Calculated properties

* β-Si₃N₄(0001) with NH₂ and NH coverages of 6.0 and 6.0 nm⁻², band of the antisymmetric N-H stretch of weakly hydrogen-bonded NH2 bonded to Si (4 modes per cell) at the reacting site before the step N-MoF5* + NH3 → N-MoF4(NH2)* + HF (earlier: MoF6 binds at N-H and loses F as HF; one surface proton had also moved), 1.5 nm² cell: DFT-PBEsol (remark: not checked against measurements) IR intensity per cell with the field normal to the surface 30 km/mol
* Cl/Si(001)-(2×1) (fully covered apart from the reacting sites), band of the antisymmetric As-Cl stretch of Cl bonded to As (one mode per cell) at the reacting site after the step AsCl3(g) → AsCl2* + Cl* (at the two atoms of one dimer (bare Si and bare Si)), 2.4 nm² cell: DFT-PBEsol (remark: not checked against measurements; the product may have lower forms; rough, from few k-points) total in-plane IR intensity per cell (both components added) 110 km/mol